First-principles data

## V5Ru6Si [Cmmm]
N12 results
remark: doubtful: it includes the strain energy of another functional's geometry
ΔH_f: -0.36 eV per atom

## MgZn₂O₃(112̄0) surface [P3̄m1, No. 164], d_slab = 6.0 Å
r2SCAN+D3(BJ) results
surface energy σ: 2.17 J/m^2

## ScAl₃N₄ [Amm2, No. 38]
hybrid DFT (HSE06) results
calculated largest gap near E_F: 4.149 eV
calculated HOMO-LUMO energy gap ΔE_HL: 4.149 eV

## Co₃Pt₃Ni₂ [Immm, No. 71]
PET-OMat-S (machine-learned potential) results
G_Hill: 91.11 GPa
E_Hill: 229.1 GPa
ν_H: 0.257
longitudinal wave velocity of the polycrystalline aggregate: 4.420 km/s
transverse wave speed c_T in a polycrystalline solid: 2.527 km/s
Debye characteristic temperature from elastic data: 357.4 K

## MgAgCuIn(110) surface [F4̄3m, No. 216], d_slab = 9.2 Å
hybrid DFT (HSE06) results
calculated E_g: 0.00 eV

## In₂AsSb [P4/nmm, No. 129]
TASK results
remark: doubtful
average DOS within approximately ±0.2 eV of the Fermi level: 0.280 states/eV per atom

## Ti₅Sn₃ [P6₃/mcm, No. 193]
vdW-DF results
average DOS within approximately ±0.4 eV of the Fermi level: 0.955 states/eV per atom

## TiCo₂Al₂(112̄0) surface [R3m, No. 160], d_slab = 5.5 Å
DFT-PBEsol results
⟨d_NN⟩: 2.292 Å
height difference between the highest and lowest nuclei in the film: 4.478 Å
minimum interatomic distance: 2.175 Å